With r²SCAN, we obtain for Ba3Pb2Si2 (Immm) a crystal density of 6.021 g/cm³, a nearest-neighbor distance averaged over all atoms of 3.011 Å, a lattice parameter a of 4.658 Å, a unit cell dimension b of 5.192 Å, a lattice parameter c of 20.13 Å and an avg. NN distance at the Pb site (2 neighbors) of 2.807 Å. Calculations on GdNb2Al4 (I4/mmm) with GGA-PBEsol yield a crystal density of 5.860 g/cm³, a nearest-neighbor distance averaged over all atoms of 2.723 Å, a lattice parameter a of 6.890 Å, a lattice parameter c of 5.384 Å and an avg. NN distance at the Gd site (20 neighbors) of 3.391 Å. Calculations on Fe2CoNiB4 (Cm) with r²SCAN (remark: doubtful) yield a crystal density of 7.218 g/cm³ and a nearest-neighbor distance averaged over all atoms of 1.953 Å. With GGA-PBEsol, we obtain for CeReIn5 (P4/mmm) a crystal density of 9.164 g/cm³, a nearest-neighbor distance averaged over all atoms of 2.902 Å, a lattice parameter a of 4.728 Å, a lattice parameter c of 7.298 Å and an avg. NN distance at the Ce site (14 neighbors) of 3.325 Å. Calculations on La3Ru2Ge3 (C2/m) with r²SCAN yield a crystal density of 7.350 g/cm³, a nearest-neighbor distance averaged over all atoms of 2.717 Å, a lattice parameter a of 16.32 Å, a unit cell dimension b of 4.497 Å, a lattice parameter c of 5.254 Å and a β (conventional cell) of 101.2 degrees. With r²SCAN, we obtain for Sr4TiCoO8 (Cmmm) (P = 8 GPa) (remark: doubtful: the cells may be in different spin or electronic states, so their differences needn't come from the stated change) a crystal density of 5.605 g/cm³, a nearest-neighbor distance averaged over all atoms of 2.044 Å and a (V − V_0)/V_0 of -5.244 %. With r²SCAN, we obtain for InGa4Sb2As3 (Imm2) a crystal density of 5.450 g/cm³, a nearest-neighbor distance averaged over all atoms of 2.548 Å, a lattice parameter a of 4.196 Å, a unit cell dimension b of 4.207 Å, a lattice parameter c of 29.75 Å and an avg. NN distance at the Sb site (4 neighbors) of 2.659 Å. With GGA-PBEsol, we obtain for CaUSi4 (I-4m2) a crystal density of 5.894 g/cm³ and a nearest-neighbor distance averaged over all atoms of 2.539 Å. With HSE, we obtain for KLi2LaBr6 (R3) a crystal density of 3.571 g/cm³, a nearest-neighbor distance averaged over all atoms of 2.766 Å, a lattice parameter a of 7.380 Å, a lattice parameter c of 19.86 Å and an avg. NN distance at the Br site (4 neighbors) of 2.979 Å. Calculations on HfTiN2 (Pmmn) with r²SCAN yield a crystal density of 9.942 g/cm³, a nearest-neighbor distance averaged over all atoms of 2.162 Å, a lattice parameter a of 3.115 Å, a unit cell dimension b of 4.395 Å, a lattice parameter c of 6.206 Å and an avg. NN distance at the Ti site (6 neighbors) of 2.189 Å. With r²SCAN, we obtain for TiRuIr2Si5 (P3m1) a crystal density of 7.994 g/cm³, a nearest-neighbor distance averaged over all atoms of 2.440 Å, a lattice parameter a of 4.073 Å, a lattice parameter c of 9.743 Å and an avg. NN distance at the Ir site (8 neighbors) of 2.487 Å. With r²SCAN, we obtain for InSbCl6 (C2/m) a crystal density of 3.174 g/cm³, a nearest-neighbor distance averaged over all atoms of 2.548 Å, a lattice parameter a of 11.72 Å, a unit cell dimension b of 7.262 Å, a lattice parameter c of 6.707 Å and a β (conventional cell) of 124.5 degrees.